hydroxylated α-quartz SiO₂(0001) with 9.7 geminal Si–OH per nm², band of the Si-O stretch of OH bonded to Si (mixed with the motion of the slab's own bonds; the higher in wavenumber of 2 such; one mode per cell) at the reacting site after the step O-H* + SiMe3(NMe2) → O-SiMe3* + HNMe2, simulation cell of 1.4 nm² / rev-vdW-DF2 (remark: the product may have lower forms) / average bond length for the stretching mode: 1.613 Å